First-principles data

Compound, Symmetry, Functional, DOS within ~0.4 eV of EF [states/eV per atom]
monoclinic Nb5Ru6Pt, C2/m, PBEsol, 0.762